First-principles data

formula  space group  system  theory  result
InAlAsSb  Pmn2_1  -  hybrid DFT (HSE06)  lattice constant a 4.338 Å; lattice constant b 7.450 Å; lattice constant c 7.118 Å; density 4.886 g/cm³; mean distance to the nearest neighbour 2.555 Å; shortest distance between two atoms 2.453 Å
Co2HfSi2  I4/mmm  Ca_Hf defect, 1 in 5  DFT (r2SCAN)  lattice constant a 3.735 Å; lattice constant c 9.552 Å; mean distance from the doped site to its 16 nearest neighbours 2.976 Å; change in volume per atom 1.962 %
BaSrMnO4  I4mm  La substituting for Sr, 1 in 4  DFT (r2SCAN)  lattice constant a 3.895 Å; lattice constant c 12.80 Å; mean distance from the doped site to its 9 nearest neighbours 2.612 Å; change in volume per atom 1.159 %
LiTl2SbCl6  C2/m  Ge_Sb defect, 1 in 4  hybrid DFT (HSE06)  lattice constant a 12.61 Å; lattice constant b 7.275 Å; lattice constant c 7.352 Å; mean distance from the doped site to its 6 nearest neighbours 2.469 Å; change in volume per atom -1.774 %
Pd5Ag3  Cmmm  -  DFT (r2SCAN)  lattice constant a 7.882 Å; lattice constant b 8.087 Å; lattice constant c 3.946 Å; density 11.30 g/cm³; mean distance to the nearest neighbour 2.787 Å; mean distance from Ag to its 12 nearest neighbours 2.815 Å
L11 PtCu  R-3m  Ga_Cu defect, 1 in 16  DFT (r2SCAN)  lattice constant a 2.734 Å; lattice constant c 12.69 Å; mean distance from the doped site to its 12 nearest neighbours 2.710 Å; change in volume per atom 0.534 %
MgCd2HgSe4  I-42m  -  DFT (r2SCAN)  lattice constant a 6.091 Å; lattice constant c 12.22 Å
Sn2Mo2S7Te  Cm  W_Mo defect, 1 in 6  DFT (r2SCAN)  lattice constant a 12.90 Å; lattice constant b 6.991 Å; lattice constant c 7.542 Å; mean distance from the doped site to its 7 nearest neighbours 2.537 Å; change in volume per atom 0.264 %